DFT results

With DFT (r2SCAN), we obtain for monoclinic BLaMoO$_{6}$ in P2$_{1}$/c a bulk modulus of 102 GPa.